Q: What does r2SCAN on r2SCAN+rVV10 geometries give for a free-standing (101) film of 8 cation layers cut from polar orthorhombic (Pca21) Hf0.5Zr0.5O2 (polar axis c, Hf and Zr in alternate planes, with 1 H2O taken up on each face per 37 Å² cell) (remark: not checked against measurements)?
A: The ΔE$_{bulk}$ of the parent phase relative to the m-phase (P21/c) is 54.6 meV per cation.

Q: What does LDA on r2SCAN+rVV10 geometries give for a free-standing ZrO$_2$ slab (parent phase: polar orthorhombic Pca21, orientation: (111), cation layers: 8) (c as the polar axis, uptake of 4 H$_2$O per surface in a 46 Å² cell) (remark: not checked against measurements)?
A: The ΔE$_{bulk}$ of the parent phase relative to the m-phase (P21/c) is 40.1 meV per cation.

Q: What does HSE06 on r2SCAN+rVV10 geometries give for a free-standing HfO$_2$ slab (parent phase: polar orthorhombic Pca21, orientation: (001), cation layers: 4) (polar axis ∥ c, 1×2 cell (52 Å²), 1 O²⁻ per cell adsorbed on the (+) face and as many removed from the (−) face, signs from as-cut P) (remark: not checked against measurements)?
A: The ΔE$_{bulk}$ of the parent phase relative to the m-phase (P21/c) is 72.4 meV per cation.